Computed values

| Crystal | Symmetry | Functional | Remark | Result |
|---|---|---|---|---|
| Li2Sr4Al2Ta2ON8 | P21/c | DFT (r2SCAN) | - | principal EFG component V_zz at the Li site -0.26 ×10²¹ V/m²; EFG asymmetry parameter η at the Li site 0.08; magnitude of e²qQ/h at the Li site 0.250 MHz; highest zero-field quadrupole resonance frequency of the Li nuclei 0.125 MHz; principal EFG component V_zz at the Al site 0.88 ×10²¹ V/m²; EFG asymmetry parameter η at the Al site 0.53 |
| InZn2Sr3 | Cmmm, no. 65 | DFT (r2SCAN) | - | N(E_F) 0.65 per eV per atom |
| Pb2PtRb | Cmcm, no. 63 | DFT (r2SCAN) | - | (ρλ)_max (worst transport axis) 48.3 ×10⁻¹⁶ Ω m² |
| Ga3Ti10As3 | P-62m, no. 189 | DFT (r2SCAN) | - | unscreened free-carrier plasma energy ħω_p 2.25 eV; minimum unscreened plasma energy over polarizations 1.90 eV; lowest plasmon frequency 18.26 eV; solar energy absorption of an opaque layer 45 %; T_lum (film thickness 10 nm) 23 %; width of the photon-energy range with hyperbolic dispersion 0.00 eV |
| KCrUO9N | P21/c, no. 14 | DFT (r2SCAN) | - | average electron effective mass 12.00 m0 |
| In5Zn2Hf4 | P2/m, no. 10 | DFT (r2SCAN) | - | plasma energy 2.46 eV; r.m.s. Fermi speed 4.24 ×10⁵ m/s; resistivity–mean free path product (ρλ) 37.1 ×10⁻¹⁶ Ω m²; plasma frequency along the direction where it is lowest 1.79 eV; ω_p,max 3.05 eV; resistivity scaling figure of merit ρλ for the best axis 25.5 ×10⁻¹⁶ Ω m² |
| C16H13N3S | P-1 | r2SCAN+rVV10 | - | sulfur 3p occupation number per atom 3.9; barycentre of the filled part of the S 3p band referenced to the valence band edge E_v -2.53 eV |
| Al3Y2Si2 | C2/m, no. 12 | DFT (r2SCAN) | - | imaginary part of the interband dielectric function at 0.5 eV 34; imaginary part of the interband dielectric function at 0.75 eV 34; imaginary part of the interband dielectric function at 1 eV 33; imaginary part of the interband dielectric function at 1.25 eV 31; imaginary part of the interband dielectric function at 1.5 eV 29; imaginary part of the interband dielectric function at 2 eV 28 |
| PbBiO5P | P-1, no. 2 | DFT (r2SCAN) | - | energy separation ΔE to the next valence band 0.02 eV |
| Pd3HfSc | C2/m, no. 12 | DFT (r2SCAN) | - | average interband contribution to Im(ε) in the 800–2500 nm range 29 |
| Au3Rb3As2 | R-3m, no. 166 | r2SCAN+rVV10 | - | arsenic 4p occupation number per atom 4.2; barycentre of the filled part of the As 4p band referenced to the valence band edge E_v -1.91 eV |
| Cu3ZrSi2 | C2/m, no. 12 | DFT (r2SCAN) | - | elastic modulus c44 73.0 GPa; elastic modulus c55 85.0 GPa; elastic modulus c66 90.0 GPa; elastic modulus c15 -30.6 GPa; elastic modulus c25 8.8 GPa; elastic modulus c35 13.3 GPa |
| Sn6Cu3Y2 | I4mm, no. 107 | DFT (r2SCAN) | - | minimum Cu–Sn interatomic distance 2.47 angstrom; first-neighbor distance r(Sn–Sn) 2.90 angstrom; minimum Y–Cu interatomic distance 3.15 angstrom |
| Ba4Ag3Au | Pm | DFT (r2SCAN) | - | barium 5p occupation number per atom 6.0; occupied Ba 5p band center relative to the Fermi level -14.44 eV; silver 4d occupation number per atom 9.9; occupied Ag 4d band center relative to the Fermi level -4.98 eV; gold 5d occupation number per atom 9.8; occupied Au 5d band center relative to the Fermi level -4.54 eV |
| KErSe2O8 | P-3, no. 147 | DFT (r2SCAN) | - | m_h (∥ ab) 12 m0; hole effective mass along [001] 9.7 m0 |
| Ga3Ir2Mg | Cmmm, no. 65 | DFT (r2SCAN) | - | real part of the dielectric function at 633 nm -4.6; imaginary permittivity ε″ at 633 nm 5.2 |
| Tb2Au5F21 | P-1 | DFT (r2SCAN) | - | n-type DOS effective mass 16 m0; effective density of states for electrons at T = 300 K 1.6e+21 cm⁻³; energy separation to the next conduction band 0.13 eV; effective hole mass 33 m0; m*_DOS,h 19 m0; valence-band effective DOS at 300 K 2.1e+21 cm⁻³ |
| GaAuSc4C2 | P-6m2, no. 187 | DFT (r2SCAN) | - | real part of the dielectric function at 633 nm 9.2; imaginary permittivity ε″ at 633 nm 20 |
| cobalt(III) phosphate | I-4, no. 82 | r2SCAN+U shifted to the HSE06 gap | - | n_⊥c (λ = 589 nm) 1.82; refractive index n_c at 589 nm 1.86 |
| Fe2Ba2Si2C | C2/m, no. 12 | DFT (r2SCAN) | metallic, and in good metals electrons carry most of the heat | bulk/shear modulus ratio 1.54; v_l 4.08 km/s; v_t 2.41 km/s; Debye-averaged speed of sound 2.67 km/s; characteristic Debye temperature Θ 285 K; lower limit of lattice thermal conductivity 0.64 W/(m·K) |
| ZnPd | C2/m, no. 12 | DFT (r2SCAN) | - | small-sphere absorption in water over the 400–700 nm range 24 μm²/μm³; small-sphere absorption in water over the 700–1350 nm range 4.8 μm²/μm³ |
| K3FeV2O8 | P-3m1 | r2SCAN+U | - | E_f -2.29 eV/atom |
| PdGa4Al | I4/mcm | DFT (r2SCAN) | metallic, and in good metals electrons carry most of the heat | bulk/shear modulus ratio 1.85; v_l 4.88 km/s; v_t 2.73 km/s; Debye-averaged speed of sound 3.04 km/s; characteristic Debye temperature Θ 353 K; lower limit of lattice thermal conductivity 0.88 W/(m·K) |
| Ca2BiScO6 | P21/c | DFT (r2SCAN) | - | n-type DOS effective mass 0.77 m0; effective density of states for electrons at T = 300 K 1.7e+19 cm⁻³; energy separation to the next conduction band 0.35 eV; effective hole mass 3.6 m0; m*_DOS,h 5.7 m0; valence-band effective DOS at 300 K 3.4e+20 cm⁻³ |
| In4CuSc5 | P4/mmm, no. 123 | DFT (r2SCAN) | - | L* 75; a* (CIELAB colour) -1; CIELAB yellow-blue coordinate b* -2; chroma C* 2 |
| Cs3OAt | P63/mmc, no. 194 | r2SCAN+rVV10 | - | cesium 5p occupation number per atom 5.9; barycentre of the filled part of the Cs 5p band referenced to the valence band edge E_v -8.54 eV; oxygen 2p occupation number per atom 5.4; barycentre of the filled part of the O 2p band referenced to the valence band edge E_v -0.17 eV; astatine 6p occupation number per atom 5.7; barycentre of the filled part of the At 6p band referenced to the valence band edge E_v -2.65 eV |
| OsCuLi4O6 | C2, no. 5 | DFT (r2SCAN) | - | effective electron mass at 4° to the [101] direction 1.3 m0; b-axis electron effective mass 3.7 m0; effective electron mass at 3° to the [10−1] direction 6.5 m0 |
| Tl2Po3 | C2/c | r2SCAN+rVV10 | - | E_f -0.17 eV/atom |
| PuMgK2S4 | P2/m, no. 10 | DFT (r2SCAN) | - | hole effective mass along [010] 0.41 m0; hole effective mass at 4 degrees from the crystallographic a direction 4.0 m0; hole effective mass m_h* at 4° from the (001) normal 25 m0 |
| Rb3La2InO6 | C2/m | DFT (r2SCAN) | - | minimum In–O interatomic distance 2.28 angstrom; minimum La–O interatomic distance 2.45 angstrom; minimum Rb–O interatomic distance 2.87 angstrom |
| PtCu2F6 | C2/c, no. 15 | hybrid DFT (HSE06) | - | magnitude of the largest Cu magnetic moment within atomic spheres 0.78 Bohr magnetons |
| InNb4C2P | P-6m2, no. 187 | DFT (r2SCAN) | - | average net Bader charge per Nb atom 1.39 e; average net Bader charge per In atom -0.54 e; average net Bader charge per C atom -1.87 e; average net Bader charge per P atom -1.26 e |